First-principles data

| Formula | Symmetry | Case | Functional | Remark | Result |
|---|---|---|---|---|---|
| Pd2Al | Pnma | Mn substituting for Al, 1 in 8 | HSE12s | - | electronic density of states near the Fermi level (within about 0.4 eV) 0.284 states/eV per atom; spin polarization P close to the Fermi level 0.19 %; total magnetic moment per cell 4.793 μ_B; largest local spin magnetic moment μ_spin 4.503 μ_B |
| G-phase Al12Mn | - | silicon incorporated on the manganese sublattice (Si_Mn), 1 in 4 | rev-vdW-DF2 | - | electronic density of states near the Fermi level (within about 0.4 eV) 0.398 states/eV per atom |
| BaGePd2 | P6_3/mmc | - | r2SCAN+D3(BJ)+SOC | - | electronic density of states near the Fermi level (within about 0.2 eV) 0.597 states/eV per atom |
| Ge2SnZr5 | Fmmm | zinc incorporated on the tin sublattice (Zn_Sn), 1 in 4 | r²SCAN | - | electronic density of states near the Fermi level (within about 0.4 eV) 0.930 states/eV per atom |
| TaCoTe5 | Cmcm | sheet, 2 layers | r2SCAN+rVV10 | - | electronic density of states near the Fermi level (within about 0.2 eV) 0.489 states/eV per atom |
| skutterudite NdRu4Sb12 | - | - | HSE06 | - | electronic density of states near the Fermi level (within about 0.4 eV) 0.388 states/eV per atom; spin polarization P close to the Fermi level 4.38 %; largest local spin magnetic moment μ_spin 3.159 μ_B |
| KLiTe | P4/nmm | - | r2SCAN+D3(BJ) | doubtful | harmonic mean of the directional hole effective masses 0.693 m_e |
| Ba2Se3 | Cmc2_1 | neutral missing selenium atom (V_Se) (site 3 of 3), 30-atom cell | HSE12 | - | computed widest band gap in the vicinity of the Fermi level 2.627 eV; computed highest occupied to lowest unoccupied eigenvalue gap 2.627 eV |